First-principles data

SiO$_{2}$ (amorphous), one NH3 molecule, site of lowest insertion energy in one supercell, nearest atom of the unperturbed glass 2.29 Å from its center, tightest contact H–O 1.88 Å, thermal motion neglected
functional: r2SCAN+rVV10
remark: a learned potential made the glass
Bader charge of the molecule: 0.04 e
longest bond length in the molecule: 1.023 Å
largest displacement of an atom of the glass: 0.30 Å
strain energy of the glass: 1.26 eV